Simulation summary

HfTi7N4 (Imm2), neutral N vacancy (site 2 of 3), 36-atom cell, from the pure elements by r2SCAN+SOC (remark: doubtful: it includes the strain energy of another functional's geometry) => defect formation energy 4.59 eV
Mg3Ir2PdIn3 (P-62m) by hybrid DFT (HSE06) => theoretical E_gap 0.00 eV